the first intermediate in the aqueous cleavage of the Si-N bond of Si(NH2)F2-NHSiH3 (a cluster model of silicon nitride) by H3PO4 with H3O⁺, 3 further explicit waters, etchant at 1 mol/L, its parts already together, associative path; at this point: adduct / B3LYP-D4/C-PCM / Si–N(leaving group) distance 1.701 Å / Si–O bond distance (new bond) 1.753 Å / angle subtended at the central atom by the added group and the leaving group 92 degrees
a free-standing (100) film of 3 cation layers cut from tetragonal (P42/nmc) HfO2, indexed on a 3.6 × 3.6 × 5.2 Å cell, bare / r²SCAN+rVV10 (remark: this method missed its lab check; the film left that phase as it relaxed, and what it became depends on the search) / expansion (+) or contraction (−) of the 1–2 cation layer spacing relative to bulk (numbering starts at the face with the higher vacuum level) -11.1 % / expansion (+) or contraction (−) of the 2–3 cation layer spacing relative to bulk (numbering starts at the face with the higher vacuum level) -3.6 %
adsorbate-free Cu(111), band of the antisymmetric Mo-C stretch of C bonded to Mo and O (3 modes per cell) at the reacting site after the step Mo(CO)6 → Mo(CO)5* + CO*, 0.9 nm² cell / r²SCAN+rVV10 (remark: the product may have lower forms) / mean internuclear distance r of the bonds taking part in the stretch 2.059 Å / Cartesian interatomic force constant along the bond 4.4 eV/Å²
isolated Ru atom adsorbed on graphene at +1.5% biaxial strain / r²SCAN+rVV10 (remark: this method missed its lab check on metal adatoms) / adatom adsorption energy, E_ads = E(slab+atom) − E(slab) − E(atom) -1.595 eV
amorphous 2:3:1 indium-gallium-zinc oxide, Zn atom (bonded to 6 O; to 5 O without the defect; 2.55 Å from the defect) at interstitial H (charge -1; as a hydroxyl; nearest metals Ga at 2.4 Å, Zn at 2.6 Å, In at 2.8 Å, Ga at 3.0 Å and Ga at 3.1 Å) / r²SCAN (remark: such values missed their lab check; a learned potential made the glass; metals trap two of the electrons, and in HSE06 such forms are almost never as stable as charge +1; includes a lasting rearrangement of the glass) / ⁶⁷Zn quadrupole coupling constant (C_Q) 15.0 MHz / quadrupolar asymmetry parameter ηQ 0.78
CHCCHCHCO(a) → CHCCHCHC(a) + O(a) on the Ir(100) facet / RPBE//rev-vdW-DF2 (remark: not checked against measurements) / energy change of the surface reaction, each species adsorbed on its own 0.33 eV
c-BN, sulfur–silicon complex (S(N)–Si(B)), charge 0, atom: Si with 3 N at 1.64 to 1.74 Å, 1 B at 1.92 Å and 1 S at 2.12 Å, part of the defect / r²SCAN ΔSCF (remark: such values missed their lab check; the frozen core may make Si's shifts 10 to 20% too large) / Si 2p XPS chemical shift vs. Si on the B site (q = +1) -2.86 eV / initial-state term of ΔEB(Si 2p) (reference: Si on the B site, defect charge +1) -2.46 eV / Si 2p XPS shift due to final-state effects (referenced to silicon substituting for boron in the +1 charge state) -0.40 eV
α-cristobalite SiO2(101) surface with 4.9 single silanol groups per nm², gain peak (mostly the symmetric C-H stretch of CH2 bonded to C and O) in the infrared difference spectrum (after less before, reacting groups only, field normal to the surface, 20 cm-1 line width) of the step O-H* + Hf(OEt)4 → O-Hf(OEt)3* + EtOH, 1.6 nm² cell / r²SCAN+rVV10 (remark: such values missed their lab check in r2SCAN+rVV10; the product may have lower forms) / ω_harm 2981 cm^-1